Simulation summary

N2 adsorbed on Al-terminated Ni2Al3(10-11)
functional: rev-vdW-DF2
remark: this method missed its lab check
adsorption energy ΔE<sub>ads</sub> (exothermic negative): -1.24 eV
formation energy relative to NH<sub>3</sub>(g) and H<sub>2</sub>(g): 0.44 eV